According to MACE-MPA-0 (machine-learned potential), WPd2Au2 in Cm has a S-wave velocity of the polycrystalline material of 2.025 km s⁻¹ and a θD^el of 268.1 K.

At the SevenNet-l3i5 (machine-learned potential) level, the Pt-Co-Ni-Al compound Pt2Co4NiAl7 in Pm shows a S-wave velocity of the polycrystalline material of 2.404 km s⁻¹ and a θD^el of 347.6 K.

According to PBEsol, the Ba-Ir-Al compound BaIrAl4 in Pmma has a S-wave velocity of the polycrystalline material of 2.673 km s⁻¹ and a θD^el of 320.3 K.

At the MEAM (force field) level, the Mn-Fe-Co-Ni compound Mn3Fe6Co2Ni4 in P-1 shows a S-wave velocity of the polycrystalline material of 2.652 km s⁻¹ and a θD^el of 392.0 K.